| compound | space group | system | theory | remark | result |
|---|---|---|---|---|---|
| gas-phase dissociative electron attachment e⁻ + Nb(OEt) → Nb + OEt⁻ | - | - | CCSD(T)//ωB97X-D3(BJ) | not checked against measurements | thermochemical threshold Eth(0 K) 2.67 eV |
| Ir | Fm-3m, No. 225 | Hf_Ir at the (111) intrinsic stacking fault | DFT (r2SCAN) | not checked against measurements | segregation energy at the site closest to the fault plane (negative = bound) -0.380 eV |
| D022 TaNi3 | I4/mmm | - | hybrid DFT (HSE06) | not checked against measurements | (ρ₀λ)_a, constant mean free path 11.8 ×10⁻¹⁶ Ω m²; (ρ₀λ)_c, constant mean free path 18.4 ×10⁻¹⁶ Ω m²; product of bulk resistivity and electron mean free path, averaged over current directions, with constant mean free path 13.4 ×10⁻¹⁶ Ω m² |
| gas-phase dissociative ionization e⁻ + Rh(hfac) → Rh + hfac⁺ (rearranged) + 2 e⁻ | - | hfac: hexafluoroacetylacetonato | ωB97M-V//ωB97X-D3(BJ) | not checked against measurements; a ground state's spin is unsure; an atom's spin-orbit lowering may be too small | thermochemical threshold Eth(0 K) 13.84 eV |
| OH-terminated amorphous HfO2 (6.7 OH nm⁻²) | - | reaction [C6H6N]* + HfCp2Me2 → Me* + [C6H6N]Hf(C5H5)2Me (HfCp2Me2 = bis(cyclopentadienyl)dimethylhafnium) at a full inhibitor layer of aniline (bound by aniline + OH* → C6H6N* + H2O; 4.2 per nm²), 1.19 nm² cell | r2SCAN+rVV10 | one patch of a glass that a learned potential made | shorter active Hf-N distance in the transition state 2.57 Å; larger reactive Hf-N separation at the transition state 2.85 Å; shorter active C-Hf distance in the transition state 2.35 Å; larger reactive C-Hf separation at the transition state 2.62 Å |
| bimolecular gas-phase insertion step SiH2 + SiF4 → SiH2FSiF3 | - | - | r2SCAN-D4//ωB97X-D3(BJ) | - | ΔHr(T = 298 K) -204.7 kJ/mol |
| the reaction Si3H8* + F* → SiH3SiH2SiH2* + HF* on Ru/Si-terminated CsCl-type RuSi(110) | - | - | r2SCAN+rVV10//rev-vdW-DF2 | the same calculation in rev-vdW-DF2 missed its lab check; an adsorbate has partly split; a lower minimum lies just before the saddle | ΔE‡ from the separately adsorbed reactants 1.49 eV |
| initially bare Si(100), with buckled dimers (p(2×2)), after adsorbing 5.1 Br per nm² | - | removal of one surface atom as SiBr(g), 1.18 nm² cell | rev-vdW-DF2//r2SCAN+rVV10 | not checked against measurements; an upper bound | energy of removal at the most favourable site found, using surface ligands where any are needed 5.61 eV |
| α-cristobalite SiO2(101) with 4.9 single silanols per nm² | - | etch step (*O)Si(OH)3 + HF(g) → *OH + SiF(OH)3(g) (HF breaking the last Si-O back bond; once the site has reacted with 2 H2O), 1.63 nm² cell | HSE06-D3(BJ)//r2SCAN+rVV10 with a ωB97M-V cluster correction | not checked against measurements | energy of adsorption before reaction (negative = favourable) -0.71 eV; ΔE_rxn with reactants and products at infinite separation 0.37 eV; reaction energy from separated reactants to adsorbed products -0.83 eV; desorption energy of the gas-phase product 1.21 eV |
| reaction CH2CHC* → CHCHC* + H* on Si-terminated ZrSi2(021) (axes c < a < b) | - | - | rev-vdW-DF2 | - | stretched C-H bond length in the TS geometry (bond breaking) 1.58 Å; imaginary frequency of the transition state (magnitude, rigid slab) 1091 cm⁻¹; Q_ads^TS (Bader, net) -2.15 e; change in forward activation energy on including zero-point energy -0.16 eV |
| clean Mo(110) surface | - | - | PBEsol on r2SCAN+rVV10 geometries | - | workfunction 4.74 eV |
| pristine RuAl(110) | - | Si atom (in SiH; bonded to H, and to 2 Ru of the surface) of reacted SiH2 (split into SiH (on Ru) and H (on Ru)), coverage 1.00 per nm² | RPBE ΔSCF on r2SCAN+rVV10 geometries | its lab check passed, but had no case like this; other products may be lower | Si 2p3/2 XPS peak position on a Fermi-referenced binding-energy scale calibrated with one measured line 99.24 eV |